formula & symmetry & method & ΔE(VB1–VB2) [eV] \\
\hline
C15H13N3 & P-1 & r2SCAN+rVV10 & 0.00 \\
triclinic ZnInAlTeSe$_3$ & P1 & r2SCAN+rVV10 & 0.23 \\
Fr3H2Br & P-3m1 & r2SCAN+rVV10 & 0.48 \\
orthorhombic Lu$_3$AlO$_6$ & Cmc2$_1$ & r²SCAN & 0.00 \\
Ca2PbO4 & Pbam & r²SCAN & 0.23 \\
rhombohedral Rh$_2$(SO$_4$)$_3$ & R$\bar{3}$ & r²SCAN & 0.01 \\
monoclinic C$_6$H$_{13}$NO$_4$ & P2/c & r2SCAN+rVV10 & 0.00 \\
Tl2PdBr2Cl2 & Cmmm & r2SCAN+rVV10 & 0.53 \\